DFT results

[r²SCAN] Sr2Ir4ZnGe3 [P-4m2]: mean imaginary dielectric constant ε₂ due to interband transitions at wavelengths of 800 to 2500 nm = 34
[r²SCAN] La2YNpO8 [P2/m]: calculated smallest valence-to-conduction band separation at the same k-point = 0.98 eV, calculated band gap in the presence of spin-orbit coupling = 0.67 eV
[r²SCAN] Y3Pd12Bi [P4/mmm]: volume-normalised absorption cross-section of a small spherical particle in water over 400–700 nm = 11 μm²/μm³, volume-normalised absorption cross-section of a small spherical particle in water over 700–1350 nm = 5.3 μm²/μm³
[r²SCAN] Y3Ag4AsS8 [R-3m]: volume per atom = 20.9 Å³/atom